Simulation summary

crystal  space group  system  functional  remark  workfunction [eV]  lab value
TiPtSi  Pnma, No. 62  (010) slab, 5.7 Å thick film  GGA-PBEsol  -  4.41  -
ScNbB2  Pmn21  (100) surface, 4.7 Å film  GGA-PBE  -  3.49  -
TaNbTc2  Fm-3m  (110) surface, 6.8 Å film  GGA-PBE  -  4.63  -
NbW₂Mo₃  Amm2, No. 38  (010) slab, 6.8 Å thick film  GGA-PBE  -  4.67  -
ordered Sn₀.₅Si₀.₅  -  (100) thin film, thickness t ≈ 11 Å  PBE+rVV10L  -  4.36  -
titanium(III) nitride  -  (110) slab, 10.5 Å thick film  GGA-PBE  -  3.15  TiN (Fm-3m): work function = 3.74 eV
epsilon-Ag3Sn  Pmmn  (100) surface, 9.5 Å film  GGA-PBEsol  -  4.50  -
orthorhombic platinum monosilicide  -  (010) slab, 3.6 Å thick film  GGA-PBE  -  5.06  PtSi (Pnma): work function = 4.97 eV
aluminium  -  (0001) thin film, thickness t ≈ 12 Å  revPBE  -  3.99  -
elemental iron  -  (0001) thin film, thickness t ≈ 10 Å  r²SCAN  doubtful  5.24  -
MgSnBi₂  R3m, No. 160  (11-20) slab, 7.3 Å thick film  revPBE  -  4.26  -
titanium  -  (10-10) thin film, thickness ≈ 14 Å, Nb substituted for the outermost Ti  GGA-PBE  -  3.80  -
LaNi₂SiGe  I4mm, No. 107  (110) slab, 4.1 Å thick film  DFT-LDA  -  4.05  -
Ni3Ga4  C2/m  (001) surface, 13.7 Å film  GGA-PBEsol  -  4.44  -
cupric selenide  Pmmn, No. 59  free-standing 2D crystal, 4L  PBE+D3  -  4.90  -
MnP-type PdGe  Pnma  (001) surface, 12.4 Å film  GGA-PBEsol  -  4.53  -
CoFe  Cmmm, No. 65  (010) slab, 6.0 Å thick film  GGA-PBEsol  -  5.06  -
AgAl3  C2/m  (010) surface, 5.9 Å film  GGA-PBE  -  4.27  -
ordered TaAs₀.₅P₀.₅  P-6m2, No. 187  (11-20) slab, 6.6 Å thick film  AM05  -  4.26  -
ordered In₀.₅Ga₀.₅Se  -  substitutional Pb on the In site in a sheet, 1 of 9 replaced  GGA-PBE  doubtful  4.72  -
OsRuAs4  P2/m  (110) surface, 10.6 Å film  r²SCAN  -  4.96  -
TiMo5  P2/m  (100) surface, 10.9 Å film  GGA-PBE  -  3.86  -
L10 AuAg  -  (110) slab, 6.2 Å thick film  GGA-PBE  -  4.64  -
rutile vanadium(IV) oxide  P4₂/mnm, No. 136  (100) slab, 6.9 Å thick film  DFT-LDA  -  5.91  VO2 (P21/c): work function = 4.81 eV
PtIrSi₂  Pmn2₁, No. 31  (100) slab, 5.3 Å thick film  revPBE  -  4.60  -
CuSnO₂  P4mm, No. 99  free-standing 2D crystal, 2L  DFT-LDA  doubtful  5.48  -
elemental lithium  -  (110) thin film, thickness ≈ 11 Å, Sc substituted for the outermost Li  r²SCAN  -  3.21  -
Hf₂ZrC₃  P-3m1, No. 164  (10-10) slab, 8.5 Å thick film  GGA-PBEsol  -  3.92  -
GaVC₂  R3m, No. 160  (11-20) slab, 4.9 Å thick film  DFT-LDA  -  4.38  -
β-tin-type InSb  I-4m2  (100) surface, 8.7 Å film  GGA-PBEsol  -  4.56  InSb (F-43m): work function = 4.77 eV (300 K, photoelectric emission)
InSbSe₃  -  substitutional P on the Se site (next to 3 Sb) in a sheet, with 16.7% phosphorus  GGA-PBE  doubtful  5.91  -
hexagonal Laves phase NbFe₂  -  (10-10) slab, 4.1 Å thick film  GGA-PBEsol  -  4.35  -